the gas-phase dissociative ionization e⁻ + TiOI2 → TiOI⁺ + I + 2 e⁻
functional: ωB97M-V//ωB97X-D3(BJ)
remark: not checked against measurements; includes a large, rough spin-orbit shift
thermochemical threshold energy at 0 K: 10.85 eV

CH3CH2C adsorbed on Si-terminated C49-TiSi2(021) (axes a < c < b)
functional: rev-vdW-DF2
net Bader charge on the adsorbate: -1.73 e
work function change on adsorption (one adsorbate per 1.36 nm²): -0.29 eV
highest harmonic wavenumber of the adsorbate: 3006 cm-1

ZrO2 (Pca2₁) doped with Sn at 18.8% of the cation sublattice, stress-free, one quasi-random Zr26Sn6O64 cell
functional: GGA-PBEsol
remark: not checked against measurements
mean optical permittivity: 5.43

δ-AuSn, averaged over orientations, single crystal with fully diffuse surfaces
functional: PBEsol + a Boltzmann size-effect model
remark: not checked against measurements; its bulk resistivity comes from a calculation that missed its lab check
thin-film resistivity at 295 K (5 nm thick): 21.2 μΩ cm
thin-film resistivity at 295 K (10 nm thick): 16.1 μΩ cm
thin-film resistivity at 295 K (20 nm thick): 13.3 μΩ cm
thin-film resistivity at 295 K (50 nm thick): 11.7 μΩ cm

oxygen interstitial (O_i) in a-In-Ga-Zn-O with In:Ga:Zn = 5:1:6, at a site where it rests at charge 0 as a peroxide ion, with O bonded to In at 2.20 Å, In at 2.28 Å, In at 2.55 Å, and O bonded to In at 2.23 Å, In at 2.28 Å, Zn at 2.40 Å
functional: HISS
remark: a learned potential made the glass; not checked against measurements, and a related check on crystals missed; a single hole may be bound too weakly; one site in one model
transition level below conduction band (0/-1): 0.32 eV
transition level above valence band (0/-1): 2.78 eV

reaction Rh(CH3CH(CH2)CH3)Cl2* → Rh(CH3C(CH2)CH3)Cl2* + H* on Al/Rh-terminated RhAl(110)
functional: rev-vdW-DF2
remark: this method puts whole depositions too far uphill
reaction energy (each species adsorbed separately): -0.35 eV

nickel monoaluminide [Pm-3m, #221], cleavage fracture on (100) planes, cut between atomic planes 1.43 Å apart, with Ni outermost on one side and Al on the other
functional: r²SCAN
remark: r2SCAN probably overstates the clean faces' magnetism
rigid separation energy (at a rigid opening of 0.15 Å): 0.107 J/m²
rigid separation energy (at a rigid opening of 0.3 Å): 0.381 J/m²
rigid separation energy (at a rigid opening of 0.45 Å): 0.752 J/m²
rigid separation energy (at a rigid opening of 0.6 Å): 1.196 J/m²
rigid separation energy (at a rigid opening of 0.75 Å): 1.638 J/m²
rigid separation energy (at a rigid opening of 0.8 Å): 1.783 J/m²

corundum (aluminum(III) oxide), vacancy on the oxygen sublattice complexed with a substitutional germanium impurity at the aluminum site (V_O–Ge_Al), charge 0, spin 1/2, about C1 symmetry, nucleus: O with 3 Al at 1.82 to 1.93 Å and 1 Ge at 2.05 Å, 2.05 Å from the atom with the most spin
functional: r²SCAN on HSE06 geometries
quadrupole coupling eQVzz/h of ¹⁷O: 2.00 MHz
net spin on the atom (in its Voronoi cell): 0.074 electrons

ZnO (wurtzite), Mg content 41.7% of cation sites, stress-free, one quasi-random Zn28Mg20O48 cell
functional: HSE
remark: not checked against measurements
electromechanical coupling kt²: 12.3 %

HF2⁻ attack on SiH2(SiH3)-H (a cluster representing silicon) with Si–H cleavage in water, 3 further explicit waters, etchant at 1 mol/L, associative path
functional: LC-ωPBE-D3(BJ)/SMD//B3LYP-D4
remark: this method missed its lab check
Gibbs energy barrier at 25 °C (largest rise from the reactants or any minimum reached first): 77.8 kJ/mol
log10 of the Eyring rate per bond in s⁻¹ (25 °C, 1 mol/L of etchant): -0.8

gaseous W(CO)(NO)⁺, triplet, cation of: carbonyl(nitrosyl)tungsten
functional: ωB97M-V//ωB97X-D3(BJ)
remark: the singlet is spin-contaminated, so the true gap is probably about twice this; a ground state's spin is unsure; spin-contaminated
electronic energy of the singlet relative to the triplet: 0.30 eV

amorphous Ga2O3, O atom (bonded to 3 Ga at 1.87 to 1.94 Å), defect-free, quenched sample 3
functional: r²SCAN with semicore states
remark: such values missed their lab check; a learned potential made the glass
quadrupole coupling C_Q of ¹⁷O: 6.70 MHz

bare WC(0001), ending in W, etch step SF6(g) → 3 F (each on 1 W) + SF3 (near the surface, with no covalent bond to it), where the SF3 is held as a cation (SF6 breaking its S-F bond), 0.88 nm² cell
functional: r²SCAN+rVV10
Bader charge of the reacting S atom at the transition state: 3.62 e
Bader charge of the reacting F atom at the transition state: -0.65 e

tin–lutetium neutral-atom pair in isolation, lowest electronic state found, relative to the separate atoms
functional: scalar-relativistic r²SCAN
remark: not checked against measurements
interaction energy (0.9 Å apart): 420.6 eV
interaction energy (1 Å apart): 265.8 eV
interaction energy (1.1 Å apart): 173.2 eV
interaction energy (1.2 Å apart): 114.7 eV
interaction energy (1.3 Å apart): 76.37 eV
interaction energy (1.4 Å apart): 50.73 eV

hydroxylated wurtzite ZnO(0001), with 5.6 bridging OH per nm², reaction O-H* + SiH3(NiPr2) → O-SiH3* + HNiPr2 (first ligand exchange), 1.08 nm² cell
functional: r²SCAN+rVV10
remark: this method missed its lab check on barriers; a barrierless path may exist; other bonds change too; the polar slab has an unscreened field
activation barrier (from the adsorbed state): 0.30 eV
overall barrier (largest rise from any state to a later one, desorption included): 1.35 eV

gaseous BCl3(NMe3), name: trichloro(trimethylamine)boron
functional: ωB97M-V//ωB97X-D3(BJ)
remark: the ion is at best metastable
B 2p share of the extra electron's orbital in the fragmented anion: 43 %
Cl 3p share of the extra electron's orbital in the fragmented anion: 27 %
B 2s share of the extra electron's orbital in the fragmented anion: 18 %
share of the extra electron's orbital in the fragmented anion that lies outside the free atoms' occupied shells: 11 %
root-mean-square radius of the extra electron's orbital in the fragmented anion: 1.8 Å

4H-carborundum, vacancy on the silicon sublattice (V_Si), on the quasi-cubic site of Si, net spin 3 μB at charge -1 and 2 μB at charge -2, in a metastable form at charge -1
functional: HISS
remark: the carrier changes its orbital on the way; such barriers missed their lab check, and real ones can be far lower
Marcus capture barrier (electron capture at charge -1): 0.16 eV

hydroxylated monoclinic HfO2(-111), with 2.3 terminal OH and 2.3 bridging OH per nm², surface Hf atom (bonded to 6 O, and to Cl of the adsorbate; 1.9 Å below the adsorbate-free surface's top heavy atom; one of 2 alike) beside intact adsorbed MoOCl4, coverage 0.76 per nm²
functional: PBEsol ΔSCF on r²SCAN+rVV10 geometries
remark: its lab check passed, but had no case like this; partly dissociated, with a bond stretched by over 18%; its calibration, in a metal, may not carry over; a bond of the surface opens; less sure for a transition metal in a compound
core-level Hf 4f7/2 binding energy (from the vacuum level of the adsorbate-free surface, calibrated to one measured line): 20.89 eV

PbTe [Fm-3m], cleavage on the (100) plane, cut between atomic planes 3.27 Å apart, with Pb and Te outermost on both sides
functional: r²SCAN
remark: on a k-mesh that may miss the band edges
calculated band gap (rigidly separated, far apart): 1.15 eV

beta-Si3N4 [P63/m], Zr on Si's site, charge -1, spin 1/2, about Cs symmetry, nucleus: Si with 4 N at 1.65 to 1.75 Å, 3.06 Å from the atom with the most spin, mean of 2 alike
functional: DD-PBE0 on HSE06 geometries
remark: the isotropic part lacks core polarization
isotropic ²⁹Si hyperfine coupling a: -51.7 MHz
axial ²⁹Si hyperfine coupling b (A∥ = a + 2b): -2.64 MHz

SiO2/Si(001) interface, Si dangling bond (backed by three Si, a model of the Pb1 centre) with added SH near the interface, 0.7 Å into the Si from interface 2
functional: HISS
remark: one site in one model; shallow levels aren't counted; a lower structure may be missing
stable charge across the gap of Si: 0.00 e

formation of Al(SiH3)(CH3)2 from AlH(CH3)2 and SiH2 via gas-phase insertion
functional: ωB97X-D3(BJ)
reaction entropy at 298 K and 1 bar: -139.8 J/(mol K)
zero-point contribution to the reaction enthalpy: 16.4 kJ/mol

reduced-density amorphous InGaZnO4 (ρ = 5.53 g cm⁻³), Ga atom (bonded to 4 O; 3.50 Å from the defect) at an O vacancy holding two H (charge 0; as two H on metals; the missing O was bonded to 1 In and 2 Ga; nearest metals Ga at 1.6 Å, In at 2.2 Å, Ga at 2.5 Å, Zn at 2.9 Å and Ga at 3.6 Å)
functional: r²SCAN
remark: not checked against measurements; a learned potential made the glass; with the core hole its sign may differ
initial-state Ga 1s binding-energy shift (relative to its element's mean in the defect-free film): -0.20 eV
initial-state Ga 1s binding-energy shift (relative to the same atom without the defect): 0.10 eV

In-Ga-Zn oxide (amorphous, 4:1:1 metal atomic ratio), Ga atom (bonded to 5 O; to 4 O without the defect; 3.85 Å from the defect) at interstitial H (charge -1; as a hydroxyl; nearest metals In at 2.4 Å, Zn at 2.5 Å, In at 2.5 Å, In at 2.8 Å and In at 2.9 Å)
functional: LAK on r²SCAN geometries
remark: such values missed their lab check; a learned potential made the glass; metals trap two of the electrons, and in HSE06 such forms are almost never as stable as charge +1; includes a lasting rearrangement of the glass; the sign means little, as η is near 1
quadrupole coupling C_Q of ⁷¹Ga: 7.4 MHz

CH3CH2CH_ad on N-term. ε-TaN(10-11)
functional: rev-vdW-DF2
net Bader charge on the adsorbate: -0.80 e
work function change on adsorption (one adsorbate per 1.12 nm²): -0.39 eV
highest harmonic wavenumber of the adsorbate: 3023 cm-1

SiO2 on diamond(111), mean line of the regular O atoms inside the amorphous SiO2 in a stack
functional: HSE06 ΔSCF
remark: one small model of the interface
core-level O 1s binding energy (from the valence band maximum of diamond, calibrated to one measured line): 532.00 eV

short-circuited TiN(111)/Pca2_1-Hf0.5Zr0.5O2(001)/TiN(111) heterostructure with each electrode terminated by its Ti plane, 8 cation planes thick, ordered alloy, rock-salt TiN strained to fit the film, abrupt single-domain model, polarization counted from cubic fluorite, with Ti in place of all the outermost cations at its top interface, at the top electrode
functional: spin-polarized r²SCAN+rVV10 on geometries relaxed without spin
remark: the same calculation in r2SCAN+rVV10 missed its lab check; sensitive to spin; includes any change in the interface's bonding
change in the electron barrier on polarization switching (pointing away from the electrode minus toward it): 0.64 eV

gas-phase ion-pair formation e⁻ + GeH(OMe) → GeH⁻ + OCH3⁺ (rearranged) + e⁻
functional: B2GP-PLYP-D3(BJ)//ωB97X-D3(BJ)
remark: not checked against measurements
thermochemical threshold energy at 0 K: 9.92 eV

platinum monosilicide [Pnma, #62], random distribution of interstitial oxygen, 6.0 per 100 lattice sites, atoms at rest, averaged over directions
functional: PBEsol + Kubo-Greenwood
remark: not checked against measurements; the perfect host distorts too; part may come from the host's own distortion; many defects may have changed form on relaxing
residual resistivity: 173 μΩ cm
residual resistivity per defect concentration: 29 μΩ cm per % of sites

TaCl3 + Cl⁺ + 2e⁻ channel in the electron ionization of gas-phase TaCl4
functional: CCSD(T)//ωB97X-D3(BJ)
remark: not checked against measurements; a ground state's spin is unsure
thermochemical threshold energy at 0 K: 17.16 eV

the reaction cyclo[C(CH2CH3)(SiH)CHCHCHCH]* → (EtCp)* + SiH* on Si-terminated NiSi2(111)
functional: RPBE//rev-vdW-DF2
remark: not checked against measurements
reaction energy (each species adsorbed separately): -0.11 eV

gas-phase ligand-exchange reaction Co(CH2CHCH2)(CO)3 + Al(CH3)2Cl → CoCl(CO)3 + Al(CH2CHCH2)(CH3)2
functional: ωB97X-D3(BJ)
Co-Cl distance (new bond in the first product): 2.15 Å
Co-Cl Mayer bond order (new bond in the first product): 0.94
Hirshfeld charge on the Co in the first product: 0.06 e
Al-C distance (new bond in the second product): 2.00 Å
Al-C Mayer bond order (new bond in the second product): 1.48
Hirshfeld charge on the Al in the second product: 0.49 e